L12-ordered CoNi$_3$
functional: r²SCAN
K$_0$: 213 GPa

LaNi2BiSb [P4/nmm]
functional: r²SCAN
formation energy: -0.60 eV/atom